Calculations on a defect pair of a substitutional Pt impurity and the C interstitial in Si (charge +1, spin 1/2, about Cs symmetry, nucleus: Si with 4 Si at 2.34 to 2.36 Å, 3.19 Å from the atom with the most spin, mean of 2 alike) with r²SCAN on HSE06 geometries yield a net spin on the atom (in its Voronoi cell) of 0.034 electrons.